| Crystal | Space group | Theory | Result |
|---|---|---|---|
| LiTl(CO3)2 | R-3 | r²SCAN shifted to the HSE06 gap | photon energy hν at the 1 per micron onset of direct absorption 4.37 eV; calculated offset of the absorption onset above the band gap 0.92 eV; photon energy hν at the 10 per micron onset of direct absorption 4.43 eV; optical absorption coefficient for vertical transitions at a wavelength of 589 nm 0.00 per μm; ideal solar conversion efficiency of a 0.5 micron thick PV cell without phonon-assisted absorption 0.0 % |
| Mn2Rh4GaAl | P4/mmm | r2SCAN | largest local spin moment inside an integration sphere 3.91 μ_B |
| NbOsB | Pbam | r2SCAN | DOS at E_F with SOC 0.34 per eV per atom; cohesive energy with SOC 7.36 eV/atom |
| Tm2OsB6 | Pbam | r2SCAN | modulus of elasticity in shear 211 GPa; modulus of elasticity in tension 484 GPa; Poisson's ratio 0.15; density 10.6 g cm⁻³; modulus of hydrostatic compression 227 GPa; universal elastic anisotropy index 0.03 |
| HfMnSi | P-62m | r2SCAN | bulk modulus B_0 141 GPa |
| AmPd2Au3 | P6/mmm | r2SCAN | bare plasma frequency ω_pl 3.52 eV; rms band velocity at the Fermi level 3.54 ×10⁵ m/s; ρ_0 × λ 17.9 ×10⁻¹⁶ Ω m²; minimum plasma energy ħω_p 3.01 eV; largest intraband plasma frequency 3.75 eV; product of bulk resistivity and mean free path (ρ_0λ) along the optimal axis 15.7 ×10⁻¹⁶ Ω m² |
| CsNa2TeCl | Cmcm | r²SCAN+rVV10 | principal EFG component V_zz at the Cs site -5.87 ×10²¹ V/m²; Cs-site field-gradient asymmetry parameter 0.27; unsigned quadrupole coupling constant (QCC) of Cs 0.487 MHz; highest ν_NQR(Cs) 0.103 MHz; principal EFG component V_zz at the Na site -0.12 ×10²¹ V/m²; Na-site field-gradient asymmetry parameter 0.54 |
| SrCo3Ga2 | P6/mmm | r2SCAN | principal EFG component V_zz at the Sr site 1.67 ×10²¹ V/m²; Sr-site field-gradient asymmetry parameter 0.00; unsigned quadrupole coupling constant (QCC) of Sr 12.3 MHz; highest ν_NQR(Sr) 2.05 MHz; principal EFG component V_zz at the Co site 3.87 ×10²¹ V/m²; Co-site field-gradient asymmetry parameter 0.39 |
| YSc4O | Cmcm | r2SCAN | average Bader charge of Y 0.12 e; average Bader charge of Sc 0.37 e; average Bader charge of O -1.59 e |
| LaAlSi2 | P-3m1 | r2SCAN | imaginary part of the interband dielectric function at 3 eV 17; imaginary part of the interband dielectric function at 5 eV 9.3 |
| Y5Ir2Te2 | Cmce | r²SCAN+rVV10 | shortest Y–Ir distance 2.87 Å; shortest Y–Te distance 3.22 Å |
| CaNiRhAs2 | I-4m2 | r2SCAN | unscreened Drude plasma energy 3.93 eV; smallest principal value of unscreened ħω_p 3.64 eV; energy of the lowest plasmon mode 16.65 eV; α_s (opaque sample) 46 %; visible light transmittance of a 10 nm film 32 %; width of the photon-energy range with hyperbolic dispersion 0.00 eV |
| C13H10Br2N2 | C2/c | r²SCAN+rVV10 shifted to the HSE06 gap | photon energy hν at the 1 per micron onset of direct absorption 4.55 eV; calculated offset of the absorption onset above the band gap 0.07 eV; photon energy hν at the 10 per micron onset of direct absorption 4.63 eV; optical absorption coefficient for vertical transitions at a wavelength of 589 nm 0.00 per μm; ideal solar conversion efficiency of a 0.5 micron thick PV cell without phonon-assisted absorption 0.0 % |
| Sc3Pt2Ga4 | C2/m | r2SCAN | N_3d(E_F) of Sc in states/(eV·Sc atom) 0.44; N_5d(E_F) of Pt in states/(eV·Pt atom) 0.13; N_4s(E_F) of Ga in states/(eV·Ga atom) 0.020; N_4p(E_F) of Ga in states/(eV·Ga atom) 0.19 |
| BaPdAuIn | R3m | r2SCAN | N_5d(E_F) of Ba in states/(eV·Ba atom) 0.40; N_4d(E_F) of Pd in states/(eV·Pd atom) 0.20; N_5d(E_F) of Au in states/(eV·Au atom) 0.074; N_5s(E_F) of In in states/(eV·In atom) 0.050; N_5p(E_F) of In in states/(eV·In atom) 0.83 |
| CrGe2F6 | C2/c | r²SCAN+U+rVV10 | principal EFG component V_zz at the Cr site 6.49 ×10²¹ V/m²; Cr-site field-gradient asymmetry parameter 0.20; unsigned quadrupole coupling constant (QCC) of Cr 23.5 MHz; highest ν_NQR(Cr) 11.8 MHz; principal EFG component V_zz at the Ge site -19.7 ×10²¹ V/m²; Ge-site field-gradient asymmetry parameter 0.36 |